[HISS+SOC] rhombohedral GaAgPdBa (space group #160): calculated band gap = 0.00 eV